## Zn2AlGe2As5 [C2]
DFT (r2SCAN) results
volume: 22.6 Å³ per atom